Calculated properties

Li2PtO3 in Fddd, (101) surface by DFT (r2SCAN) -> specific surface energy 1.61 J/m2
Ti4SiAs3 in P-6m2 by DFT (r2SCAN) -> mass density 5.36 g/cm3, E_hull (compound itself excluded from the hull) 94 meV atom⁻¹, cohesion energy 4.90 eV/atom, N(EF) 0.56 per eV per atom
Tc2Sc2C3 in C2/m by DFT (r2SCAN) -> mass density 6.05 g/cm3, E_hull (compound itself excluded from the hull) -42 meV atom⁻¹, cohesion energy 6.73 eV/atom, N(EF) 0.39 per eV per atom
(11-20)-oriented Mg4Te3S surface in P3m1 by r2SCAN+rVV10 -> specific surface energy 0.41 J/m2